Calculated properties

Crystal & System & Functional & Remark & Result \\
\hline
In-Ga-Zn oxide (amorphous, 1:4:1 metal atomic ratio) & Ga atom (bonded to 4 O; 3.33 Å from the defect) at an O vacancy holding two H (charge +2; as one H on metal and a hydroxyl; the missing O was bonded to 1 In, 1 Ga and 2 Zn; nearest metals Zn at 1.9 Å, Zn at 2.0 Å, Ga at 2.2 Å, In at 2.4 Å and Ga at 3.5 Å) & r2SCAN meta-GGA & such values missed their lab check; a learned potential made the glass; the structure isn't a minimum in HSE06 & ⁷¹Ga quadrupole coupling constant (C_Q) -4.7 MHz; quadrupolar asymmetry 0.66 \\
amorphous Ga-Zn-O with Ga:Zn = 5:1 & Ga atom (with a share of the trapped electrons; neighbours O at 1.89, 1.98 and 2.00 Å; nearest metal Zn at 2.54 Å; 2.34 Å from the defect) at interstitial H (charge -1; as a hydroxyl; nearest metals Zn at 2.3 Å, Ga at 2.3 Å, Ga at 2.4 Å, Ga at 2.7 Å and Ga at 3.0 Å) & HSE06 on r²SCAN geometries & such values missed their lab check; a learned potential made the glass; metals trap two of the electrons; includes a lasting rearrangement of the glass & ⁷¹Ga quadrupole coupling constant (C_Q) 43.2 MHz; quadrupolar asymmetry 0.26 \\
amorphous In-Ga-O with In:Ga = 1:5 & Ga atom (bonded to 4 O; to 5 O without the defect; 2.16 Å from the defect) at an O vacancy (charge +2; the missing O was bonded to 3 Ga; nearest metals Ga at 1.9 Å, Ga at 2.2 Å, Ga at 2.8 Å, Ga at 3.0 Å and Ga at 3.3 Å) & LAK on r²SCAN geometries & such values missed their lab check; a learned potential made the glass; includes a lasting rearrangement of the glass & ⁷¹Ga quadrupole coupling constant (C_Q) -15.3 MHz \\
amorphous Ga-Zn-O with Ga:Zn = 2:1 & Ga atom (bonded to 4 O; 3.28 Å from the defect) at interstitial H (charge -1; as H on metal; nearest metals Ga at 1.5 Å, Ga at 3.3 Å, Zn at 3.3 Å, Ga at 3.3 Å and Ga at 3.4 Å) & LAK on r²SCAN geometries & such values missed their lab check; a learned potential made the glass; usually not the lowest form at this charge; includes a lasting rearrangement of the glass & ⁷¹Ga quadrupole coupling constant (C_Q) 10.0 MHz \\